Computed values

## Y3WO6(BO3) (P63)
r2SCAN meta-GGA results
mean Y Bader volume: 12.2 Å^3
mean W Bader volume: 8.8 Å^3
mean B Bader volume: 1.4 Å^3
mean O Bader volume: 13.2 Å^3

## Zr3PdPtAuZn3 (P-6)
r2SCAN meta-GGA results
mean Zr Bader volume: 14.2 Å^3
mean Pd Bader volume: 22.5 Å^3
mean Pt Bader volume: 24.7 Å^3
mean Au Bader volume: 23.2 Å^3
mean Zn Bader volume: 15.0 Å^3

## MgCuAl4 (Cmcm)
r2SCAN meta-GGA results
mean Mg Bader volume: 6.6 Å^3
mean Cu Bader volume: 28.4 Å^3
mean Al Bader volume: 16.3 Å^3

## CaLaNi17 (R3m)
r2SCAN meta-GGA results
mean Ca Bader volume: 12.2 Å^3
mean La Bader volume: 18.8 Å^3
mean Ni Bader volume: 12.2 Å^3